First-principles data

Calculations on rhombohedral SnSi8C (space group R3m) with LDA (remark: doubtful: it includes the strain energy of another functional's geometry) yield a formation energy of 0.29 eV per atom.

With GGA-PBEsol, we obtain for hexagonal ZrNbGa4 (space group P6/mmm) a formation energy of -0.30 eV per atom.